Task: estimate the r2SCAN with a full core hole result for an O atom (neighbours Ga at 1.84 Å (which has 4 O), Ga at 1.95 Å (5 O), In at 2.12 Å (6 O)) in glassy InGaZnO$_{4}$ (defect-free, quenched sample 7, rearranged to a lower form, 1 eV broadening, energy scale calibrated to ZnO's measured peak) (remark: not checked against measurements; a learned potential made the glass).
Answer: O K-edge XANES peak height (absolute cross section, peak 1 of 3) 0.99 Mb, oxygen K-edge photoabsorption cross section at peak 2 of 3 0.78 Mb and O K-edge absorption cross section at the 3rd of 3 peaks 0.68 Mb

Q: What does optB88-vdW//rev-vdW-DF2 give for the reaction SiCH2CHCH2* → CH2CHCH2* + Si* on Si-terminated IrSi(011) (axes b < a < c) (remark: not checked against measurements)?
A: The energy of reaction with all species adsorbed separately is 0.10 eV.

Task: estimate the r2SCAN+rVV10 result for aniline adsorbed on TiN(111), with a full layer of NH in the places of the next N (coverage 1.08 per nm², intact) (remark: an idealized termination).
Answer: net charge of the adsorbed species by Bader partitioning 0.01 e and ΔΦ$_{ads}$ 0.40 eV

Task: estimate the r2SCAN+rVV10 result for the band of the bend of SiH bonded to three Si (2 modes per cell) at the reacting site after the step Si-H* + MoO2Cl2 → Si-MoO2Cl* + HCl on Si(100)-(2×1), with one H on each dimer atom (1.2 nm² cell) (remark: the product may have lower forms).
Answer: lowest harmonic normal-mode frequency within the band 611 1/cm and harmonic vibrational frequency of the band's highest mode 632 1/cm

Q: What does HSE06 on r2SCAN geometries give for an O atom (bonded to 3 In and 1 Ga; 3.80 Å from the defect) at interstitial H (charge -1; as a hydroxyl; nearest metals Ga at 2.7 Å, Zn at 2.7 Å, In at 2.9 Å, In at 2.9 Å and In at 3.1 Å) in In-Ga-Zn oxide (amorphous, 2:2:1 metal atomic ratio) (remark: such values missed their lab check; a learned potential made the glass; metals trap two of the electrons, and in HSE06 such forms are almost never as stable as charge +1)?
A: The C_Q(¹⁷O) is 2.71 MHz.

Q: What does PBEsol + Landauer transport give for the asymmetric 43.2° grain boundary (5 -8 4)/(-10 -2 1) (Σ35) in fluorite AuAl2 (remark: the same calculation in r2SCAN missed its lab check on pure metals' clean boundaries; may not be converged)?
A: The Sharvin-corrected specific resistance is 1.08 fΩ m², the average reflection probability R is 44.6 % and the area-normalized Landauer conductance is 0.4128 ×10¹⁵ S/m².

Task: estimate the r2SCAN-D4//ωB97X-D3(BJ) result for the gas-phase dissociative ionization e⁻ + AlH(iBu) → AlH⁺ + iBu + 2 e⁻ (remark: not checked against measurements).
Answer: 0 K thermochemical threshold energy 9.93 eV

Q: What does ωB97M-V//ωB97X-D3(BJ) give for gaseous ClO3F (name: fluorotrioxochlorine) (remark: not checked against measurements)?
A: The vertical ionization energy is 13.17 eV, the first adiabatic ionization energy is 12.90 eV and the adiabatic EA is 2.67 eV.

Q: What does DFT-r2SCAN give for an In atom (bonded to 5 O; 3.65 Å from the defect) at an O vacancy (charge 0; the missing O was bonded to 3 In; nearest metals In at 1.8 Å, In at 2.3 Å, In at 2.3 Å, In at 3.1 Å and In at 3.6 Å) in In-Ga-Zn oxide (amorphous, 10:1:1 metal atomic ratio) (remark: such values missed their lab check, which had only other elements; a learned potential made the glass; it may ionize in a larger cell)?
A: The QCC C_Q for In-115 is -127 MHz and the quadrupolar asymmetry parameter η$_{Q}$ is 0.10.

Q: What does HSE06 on r2SCAN geometries give for a Zn atom (neighbours O at 1.95, 1.96 and 1.97 Å; nearest metal Zn at 2.84 Å; 2.08 Å from the defect) with the most spin in its sphere at an O vacancy (charge +1; the missing O was bonded to 4 Zn; nearest metals Zn at 1.9 Å, Zn at 2.1 Å, Zn at 2.3 Å, Zn at 3.1 Å and In at 3.5 Å) in In-Ga-Zn oxide (amorphous, 1:1:4 metal atomic ratio) (remark: a learned potential made the glass; this form is never the stable one in HSE06)?
A: The N$_{s}$↑ − N$_{s}$↓ in the atom's PAW sphere is 0.058 electrons, the p component of the local spin magnetization in the PAW sphere is 0.053 electrons and the d-projected spin population within the atomic PAW sphere is 0.001 electrons.

Q: What does scalar-relativistic MP2 give for the isolated neutral P–Zr diatomic system (lowest electronic state found, relative to the separate atoms) (remark: not checked against measurements)?
A: The two-body interaction energy at 0.25 Å separation is 6737.7 eV, the two-body interaction energy at 0.3 Å separation is 4395.9 eV, the two-body interaction energy at 0.35 Å separation is 3037.1 eV, the two-body interaction energy at 0.4 Å separation is 2192.7 eV, the two-body interaction energy at 0.45 Å separation is 1598.1 eV and the two-body interaction energy at 0.5 Å separation is 1163.5 eV.

Task: estimate the DFT-r2SCAN result for V_O near the a-Al$_{2}$O$_{3}$/a-InGaZnO$_{4}$ interface (2.0 Å into the amorphous Al2O3 from interface 1, at a site bonded to 2 Al + 1 In) (remark: one site in one model; shallow levels aren't counted; a lower structure may be missing).
Answer: most stable charge state over the full E$_{F}$ range of the a-InGaZnO$_{4}$ bandgap 2 e

Q: What does PBE0-D3(BJ) on r2SCAN+rVV10 geometries give for the reaction Al-O + HF → Al-F + H-O of one molecule with one Al-O bond in Al$_{2}$O$_{3}$ with an amorphous structure (at one 1.74 Å bond picked as typical, with the attacked Al bonded to 4 O, and the leaving O to 3 Al at angles of 114° and 116° to the bond) (remark: a learned potential made the glass)?
A: The theoretical gamma-point energy gap of the simulation cell before exposure to the molecule is 6.40 eV.

Q: What does PBEsol ΔSCF on HSE06 geometries give for an O atom (bonded to 3 Hf at 2.00 to 2.08 Å; 2.4 Å from the defect's centre; 5.1 Å into the amorphous HfO2 from the interface) at an O vacancy (charge 0; 5.5 Å into the amorphous HfO2 from the interface) in a stack of amorphous HfO$_{2}$ on an amorphous SiO$_{2}$ substrate (remark: atoms' shifts narrowly missed their lab check; one small model of the interface)?
A: The ΔE$_{B}$(O 1s) relative to the same atom in the defect-free system is 0.13 eV, the O 1s chemical shift due to initial-state effects, relative to the same atom in the defect-free system is 0.23 eV and the ΔE$_{B}$^final(O 1s), screening term only, vs. the same atom without the defect is -0.10 eV.

Q: What does CCSD(T)//ωB97X-D3(BJ) give for the CH$_{2}$Br⁺ + Br + 2e⁻ channel in electron ionization of gaseous CH$_{2}$Br$_{2}$?
A: The 0 K thermochemical threshold energy is 11.27 eV.

Task: estimate the HSE06 on r2SCAN geometries result for an O atom (bonded to 1 In and 2 Ga; to 1 In, 2 Ga and 1 Zn without the defect; 3.16 Å from the defect) at interstitial H (charge -1; as a hydroxyl; nearest metals Zn at 2.5 Å, Ga at 2.5 Å, In at 2.7 Å, In at 2.8 Å and Ga at 3.0 Å) in In-Ga-Zn oxide (amorphous, 3:2:1 metal atomic ratio) (remark: such values missed their lab check; a learned potential made the glass; metals trap two of the electrons, and in HSE06 such forms are almost never as stable as charge +1).
Answer: C_Q(¹⁷O) 5.31 MHz

Q: What does PBE0-D3(BJ)/SMD//B3LYP-D4 with 12 explicit outer waters give for the aqueous half-reaction [MnO4]⁻ + e⁻ ⇌ [MnO4]²⁻ (remark: the method's mean absolute error on like measurements is 0.19 V)?
A: The standard reduction potential vs. SHE is 1.20 V.

Q: What does CCSD(T)//ωB97X-D3(BJ) give for gaseous ZrH2F (name: fluorodihydridozirconium) (remark: not checked against measurements; spin-contaminated)?
A: The vertical electron affinity is 0.67 eV.

Task: estimate the rev-vdW-DF2//r2SCAN+rVV10 result for MoCl5 adsorbed on a full inhibitor layer of 1,3-diisopropylimidazol-2-ylidene (bound by IiPr + H* → C9H17N2*; 0.7 per nm²) on amorphous SiO$_{2}$ with 4.1 OH per 100 Å² of surface (1.45 nm² cell) (remark: not checked against measurements; includes a rearrangement of the surface; one patch of a glass that a learned potential made; the slab has a lower form).
Answer: molecular ΔE$_{ads}$ (negative for binding) -1.94 eV

Q: What does harmonic transition-state theory on optB88-vdW//rev-vdW-DF2 give for CH$_{3}$N(C)CH$_{2}$(ads) → CH$_{3}$NC(ads) + CH$_{2}$(ads) on Cu(111) (remark: the same calculation in rev-vdW-DF2 missed its lab check on barriers; a stray imaginary mode, so a lower structure may lie near)?
A: The decadic logarithm of the forward rate coefficient in s⁻¹ at 200 °C is 2.5, the decadic logarithm of the forward rate coefficient in s⁻¹ at 300 °C is 4.4, the decadic logarithm of the forward rate coefficient in s⁻¹ at 400 °C is 5.7 and the base-10 logarithm of the per-site reverse rate constant in s⁻¹ at 300 °C and unit coverages is 1.8.

Q: What does r2SCAN+rVV10 give for the reaction SiH3CH3(g) → SiH2CH3* + H* (dissociative adsorption) at the two atoms of one dimer (bare Ge and bare Ge) on clean Si$_{0.75}$Ge$_{0.25}$(001)-(2×1) surface, pseudomorphically strained to Si (−1.0% strain) (2.36 nm² cell) (remark: one random arrangement of the alloy)?
A: The r(Si-Ge), bond formed, in the product geometry is 2.38 Å and the r(H-Ge), bond formed, in the product geometry is 1.54 Å.

Q: What does a collision-limit estimate on ωB97M(2)//PBE0-D3(BJ) give for the gas-phase reaction V(NEtMe)4 → V(NEtMe)3 + NEtMe (remark: not checked against measurements)?
A: The log10(k∞,max/s⁻¹) at 200 °C is -13.2, the log10(k∞,max/s⁻¹) at 300 °C is -7.3 and the log10(k∞,max/s⁻¹) at 400 °C is -3.2.

Q: What does ωB97M-V//ωB97X-D3(BJ) give for gaseous AlHI (name: hydridoiodoaluminium)?
A: The proportion of Al 3p character in the vertically ionised molecular orbital is 34 %, the proportion of Al 3s character in the vertically ionised molecular orbital is 30 %, the proportion of I 5p character in the vertically ionised molecular orbital is 18 %, the proportion of H 1s character in the vertically ionised molecular orbital is 11 %, the fraction of the vertically ionized orbital outside the occupied free-atom shells is 6 % and the root-mean-square orbital radius r$_{rms}$ of the electron removed by vertical ionization is 2.0 Å.

Q: What does DFT-PBEsol give for Cl substituting for Al at the Σ7 (321)[-111] symmetric tilt grain boundary in CsCl-type RuAl (1.0 solute atoms per nm²) (remark: not checked against measurements)?
A: The lowest segregation energy relative to the same kind of site in bulk RuAl (negative if bound) is -0.91 eV.

Task: estimate the r2SCAN ΔSCF on r2SCAN+rVV10 geometries result for a C atom (bonded to 3 H and C) of intact adsorbed acetic acid on pristine MgO(100) (coverage 0.71 per nm²) (remark: at best metastable, as a reacted form is lower).
Answer: C 1s core ionization energy (relative to the vacuum level of the surface with no adsorbate, calibrated using one experimental peak) 290.92 eV

Q: What does r2SCAN on HSE06 geometries give for oxygen on the nitrogen site (ON) in N2 O1 Si2 (Cmc2$_{1}$) (charge -2, spin 1/2, about C1 symmetry, nucleus: O with 3 Si at 1.75 to 1.88 Å, part of the defect, 1.78 Å from the atom with the most spin) (remark: this charge is never the stable one)?
A: The quadrupolar coupling constant χ of oxygen-17 is -2.03 MHz and the spin density integrated over the atom's Voronoi cell is 0.056 electrons.

Task: estimate the transition-state theory on r2SCAN+rVV10 with rev-vdW-DF2's prefactor result for a single P adatom on bare θ-TaN(0001), ending in Ta (remark: this method missed its lab check on barriers; the slab's magnetism may be an artefact).
Answer: adatom hop rate per path along the easy diffusion direction at 25 °C 86 s⁻¹, adatom hop rate per path along the easy diffusion direction at 100 °C 13000 s⁻¹, adatom hop rate per path along the easy diffusion direction at 250 °C 3.7e+06 s⁻¹ and adatom hop rate per path along the easy diffusion direction at 400 °C 8.8e+07 s⁻¹

Task: estimate the r2SCAN ΔSCF on r2SCAN+rVV10 geometries result for an N atom (in C8H22MoN4; bonded to 2 C and Mo) of reacted Mo(NMe2)4 (split into C8H22MoN4 (on W) and 2 × H (on W)) on bare W(110) (coverage 0.88 per nm²) (remark: its lab check passed, but had no case like this; other products may be lower; a charge-transfer final state, so the main line may lie higher).
Answer: N 1s binding energy (referenced to the Fermi level, calibrated to one measured line) 397.17 eV

Q: What does DFT-r2SCAN give for the carbon–scandium complex (CO–ScHf) in ferroelectric orthorhombic HfO$_{2}$ (charge -1, at a 3-fold site of O, C1 symmetry, local vibrational mode: the only one) (remark: its lab check passed, but had no case like this; the structure may be metastable in r2SCAN; may lie within the host's longitudinal optical band)?
A: The harmonic isotopic shift on replacing ¹⁶O with ¹⁸O at a site 1.55 Å from the defect's C is -5.2 1/cm.

Task: estimate the PBEsol on HSE06 geometries result for the model's 6 Si atoms bonded to three O and one C in the amorphous SiO2 in a stack of model 3 of SiO$_{2}$ on polar 4H-SiC surfaces (remark: atoms' shifts narrowly missed their lab check; one small model of the interface; the frozen core made Si's shifts 12% too large in test molecules; includes this model's interface dipole).
Answer: mean initial-state Si 2p binding-energy shift (relative to the mean line inside the 4H-SiC) 0.81 eV, lowest initial-state Si 2p binding-energy shift (relative to the mean line inside the 4H-SiC) 0.57 eV and highest initial-state Si 2p binding-energy shift (relative to the mean line inside the 4H-SiC) 1.11 eV

Q: What does r2SCAN ΔSCF on r2SCAN+rVV10 geometries give for a C atom (in C7H14HfN3; bonded to 3 H and N; one of 2 alike) of the adsorbed product of the step N-Hf(C5H5)(NMe2)2* + N2H4 → N-Hf(C5H5)(NMe2)(NHNH2)* + HNMe2 (earlier: HfCp(NMe2)3 binds at N-H and loses NMe2 as HNMe2) on β-Si3N4(0001) with 6.0 NH2 and 6.0 NH per nm² (coverage 0.67 per nm²) (remark: not checked against measurements; the product may have lower forms)?
A: The BE(C 1s) − BE(C 1s of C bound to 3 H and one N in gas-phase HfCp(NMe2)3) is -1.13 eV, the initial-state contribution to the C 1s core-level shift relative to C bonded to 3 H and N in gas-phase HfCp(NMe2)3 is -0.43 eV and the C 1s final-state shift with respect to C bonded to 3 H and N in the free HfCp(NMe2)3 molecule is -0.70 eV.

Q: What does DFT-r2SCAN give for a substitutional gold impurity at the germanium site (AuGe) in zincblende Ge$_{0.5}$Si$_{0.5}$ (F-43m) (ordered model, charge -1) (remark: rough, as its electronic state depends on the k-points; sensitive to a small gap between the defect's levels)?
A: The Au self-force constant along the softest principal axis is 8.7 eV/Å², the intermediate principal on-site spring constant k$_{mid}$ of gold is 12.1 eV/Å² and the on-site force constant of Au along the stiffest direction is 12.3 eV/Å².